{"formula": "CaCu5-type LaCu₅", "case": "point defect V_Cu[0] (6-fold site), supercell of 36 atoms, under lanthanum-rich conditions", "xc": "PET-OMAD-S (machine-learned potential)", "formation enthalpy [eV]": 0.55}
{"formula": "TaCoSb", "sg": "F-43m", "case": "neutral Co-on-Ta antisite, 24-atom cell, from the pure elements", "xc": "PBEsol", "remark": "doubtful: it includes the strain energy of another functional's geometry", "formation enthalpy [eV]": -0.74}
{"formula": "Zn₄SSeTe₂", "sg": "Amm2", "case": "point defect V_Zn[0] (next to 2 S and 2 Te), 32-atom supercell, referenced to the pure elements", "xc": "PET-OMat-S (machine-learned potential)", "formation enthalpy [eV]": 2.11}
{"formula": "Ir₄In₅Ga₃", "sg": "P4̄3m", "case": "point defect Ga_In[0] (site 3 of 3), 48-atom supercell, referenced to the pure elements", "xc": "r2SCAN", "formation enthalpy [eV]": -0.58}
{"formula": "α-TeO2", "sg": "P41212", "case": "neutral Te vacancy, 24-atom cell, Te-rich", "xc": "PBEsol", "formation enthalpy [eV]": 5.32}
{"formula": "In₂SeS", "sg": "P3̄m1", "case": "point defect In_S[0], in-plane strain: -1.5% biaxial, plane: (0001), cell size: 32 atoms, μ_i = μ_i(pure element)", "xc": "PBE+D3(BJ)", "formation enthalpy [eV]": 3.09}
{"formula": "Hf2NbCN2", "sg": "P3m1", "case": "neutral Nb vacancy, 24-atom cell, from the pure elements", "xc": "optB88-vdW", "remark": "doubtful: it includes the strain energy of another functional's geometry", "formation enthalpy [eV]": 2.71}
{"formula": "Sn₂Ge₃Si₇", "sg": "P3m1", "case": "point defect V_Ge[0] (site 2 of 3), 36-atom supercell, referenced to the pure elements", "xc": "LDA", "remark": "doubtful: it includes the strain energy of another functional's geometry", "formation enthalpy [eV]": 3.34}
{"formula": "TaNb₂N₃", "sg": "P6̄m2", "case": "point defect V_N[0] (next to 6 Nb), in-plane strain: +1.5% biaxial, plane: (0001), cell size: 24 atoms, μ_i = μ_i(pure element)", "xc": "r2SCAN", "remark": "doubtful: it includes the strain energy of another functional's geometry", "formation enthalpy [eV]": 5.06}
{"formula": "NaCl-type NaH", "case": "point defect Liᵢ[0], supercell of 32 atoms, under hydrogen-rich conditions", "xc": "MACE-MPA-0 (machine-learned potential)", "formation enthalpy [eV]": 0.54}
{"formula": "LiCu3", "sg": "Fmmm", "case": "neutral Cu vacancy (site 2 of 2), under -0.5% of biaxial strain in the (110) plane, 32-atom cell, Cu-rich", "xc": "RPBE", "formation enthalpy [eV]": 1.05}
{"formula": "ScTaB₄", "sg": "Pmmm", "case": "point defect V_Sc[0], 24-atom supercell, referenced to the pure elements", "xc": "PBEsol", "formation enthalpy [eV]": 5.10}
{"formula": "PdSe2", "sg": "Pa-3", "case": "neutral Pd vacancy, 24-atom cell, Se-rich", "xc": "PET-MAD-S 1.6 (machine-learned potential)", "formation enthalpy [eV]": -0.23}
{"formula": "2H-GaP", "case": "point defect P_Ga[0], supercell of 36 atoms, under gallium-rich conditions", "xc": "PET-OMat-S (machine-learned potential)", "formation enthalpy [eV]": 3.37}
{"formula": "SiGe₂N₄", "sg": "P2₁/m", "case": "point defect V_N[0] (site 3 of 4), 28-atom supercell, referenced to the pure elements", "xc": "MACE-MPA-0 (machine-learned potential)", "formation enthalpy [eV]": 3.53}
{"formula": "BiSbSeTe₂", "case": "point defect V_Sb[0] (next to 1 Se and 5 Te) in a sheet, 20-atom supercell, referenced to the pure elements", "xc": "SevenNet-0 (machine-learned potential)", "formation enthalpy [eV]": 1.07}
{"formula": "β′-MoO₃", "case": "point defect Oᵢ[0], supercell of 32 atoms, under molybdenum-rich conditions", "xc": "PET-OMAD-S (machine-learned potential)", "formation enthalpy [eV]": 4.20}
{"formula": "Hf₄ZrC₅", "sg": "R3̄m", "case": "point defect Zr_Hf[0] (site 2 of 2), 30-atom supercell, referenced to the pure elements", "xc": "PBEsol", "remark": "doubtful: it includes the strain energy of another functional's geometry", "formation enthalpy [eV]": 0.15}
{"formula": "alpha-SnO", "sg": "P4/nmm", "case": "neutral Sn vacancy, 32-atom cell, Sn-rich", "xc": "vdW-DF-C09", "remark": "doubtful: it includes the strain energy of another functional's geometry", "formation enthalpy [eV]": 2.78}
{"formula": "Al₅P₃As₂", "sg": "Cm", "case": "point defect V_Al[0] (site 2 of 5), 30-atom supercell, referenced to the pure elements", "xc": "MACE-MPA-0 (machine-learned potential)", "formation enthalpy [eV]": 3.62}
{"formula": "CoPt2Ni", "sg": "P2/m", "case": "neutral Pt vacancy (site 1 of 2), 32-atom cell, from the pure elements", "xc": "r2SCAN", "remark": "doubtful: it includes the strain energy of another functional's geometry", "formation enthalpy [eV]": 1.81}
{"formula": "HfN", "sg": "P6₃/mmc", "case": "point defect V_N[0], biaxially strained by +1% in the (0001) plane, supercell of 36 atoms, hafnium-rich", "xc": "PBEsol", "formation enthalpy [eV]": -0.19}
{"formula": "Li₄ZnCd₃As₄", "sg": "P4̄3m", "case": "point defect V_As[0], 24-atom supercell, referenced to the pure elements", "xc": "PBE", "formation enthalpy [eV]": 2.25}
{"formula": "Ge3Si", "sg": "P-6m2", "case": "neutral Si vacancy, 32-atom cell, Ge-rich", "xc": "PET-OMat-S (machine-learned potential)", "formation enthalpy [eV]": 2.62}
{"formula": "LaRu₃C₂", "sg": "P6/mmm", "case": "point defect Ru_La[0], 36-atom supercell, referenced to the pure elements", "xc": "MACE-MPA-0 (machine-learned potential)", "formation enthalpy [eV]": 2.42}
{"formula": "wurtzite AlN", "sg": "P6₃mc", "case": "point defect Hᵢ[0], supercell of 48 atoms, under aluminum-rich conditions", "xc": "MACE-MPA-0 (machine-learned potential)", "formation enthalpy [eV]": 2.20}
{"formula": "ScAl2InO6", "sg": "R3", "case": "neutral Al vacancy (site 2 of 2), 40-atom cell, from the pure elements", "xc": "r2SCAN", "formation enthalpy [eV]": 13.01}
{"formula": "ZrTiAl₂Sb₂", "sg": "F222", "case": "point defect Ti_Sb[0], 36-atom supercell, referenced to the pure elements", "xc": "MACE-MPA-0 (machine-learned potential)", "formation enthalpy [eV]": 0.16}
{"formula": "AgTaS₃", "sg": "Cmcm", "case": "point defect V_S[0] (10-fold site), 30-atom supercell, referenced to the pure elements", "xc": "r2SCAN", "remark": "doubtful: it includes the strain energy of another functional's geometry", "formation enthalpy [eV]": 1.86}
{"formula": "trigonal Se", "sg": "P3121", "case": "neutral Se vacancy, under +3% of biaxial strain in the (0001) plane, 27-atom cell, from the pure elements", "xc": "r2SCAN+D3(BJ)-ATM", "remark": "doubtful: it includes the strain energy of another functional's geometry", "formation enthalpy [eV]": 1.47}
{"formula": "HfTi₅N₆", "sg": "C2/m", "case": "point defect V_Ti[0] (site 2 of 3), 24-atom supercell, referenced to the pure elements", "xc": "vdW-DF-C09", "remark": "doubtful: it includes the strain energy of another functional's geometry", "formation enthalpy [eV]": 4.20}
{"formula": "MoReSn2S8", "sg": "P3m1", "case": "neutral S vacancy (site 7 of 8), 36-atom cell, from the pure elements", "xc": "PBE+D3(BJ)", "formation enthalpy [eV]": 1.16}